First-principles data

amorphous InGaZnO4 (cooled at 3 K/ps), O atom (neighbours Ga at 1.94 Å (which has 5 O), Zn at 2.06 Å (4 O), In at 2.25 Å (5 O), In at 2.31 Å (5 O); 2.73 Å from the defect) at an O vacancy holding one H (charge +1; as H on metal; the missing O was bonded to 3 In and 1 Zn; nearest metals Zn at 2.0 Å, In at 2.0 Å, In at 2.7 Å, In at 3.1 Å and Ga at 3.3 Å) by HSE06 ΔSCF on r2SCAN geometries (remark: not checked against measurements; a learned potential made the glass; without the cell's charged background, about 0.2 eV higher per unit of positive charge) -> oxygen 1s core-level binding energy minus its mean value in the film without defects 0.16 eV
amorphous SiO2 with 4.1 OH per nm², reaction Ru(tmm)(CO)3 → Ru(tmm)(CO)2* + CO (Ru(tmm)(CO)3 = tricarbonyl(trimethylenemethane)ruthenium) at a full inhibitor layer of methanesulfonic acid (bound by MeSO3H + OH* → CH3SO3* + H2O; 3.4 per nm²), 1.45 nm² cell by optB88-vdW//r2SCAN+rVV10 (remark: not checked against measurements; one patch of a glass that a learned potential made; the slab has a lower form) -> energy of the adsorbed products relative to the separated reactants 1.17 eV, reaction energy between isolated reactants and isolated products 1.53 eV